| compound | method | activation entropy ΔS‡ at 298 K and 1 bar relative to the separated reactants, singlet path [J/(mol K)] | ZPE(TS) − ZPE(reactants), singlet path, reactants at infinite separation [kJ mol⁻¹] |
|---|---|---|---|
| gas-phase insertion MoH2(EtCp)2 + SiF2 → MoH(SiHF2)(EtCp)2 | ωB97X-D3(BJ) | -172.4 | 0.8 |